| Crystal | Space group | Functional | Mean atomic volume [A^3/atom] |
|---|---|---|---|
| CoGa12Sc4 | Im-3m | r2SCAN | 16.4 |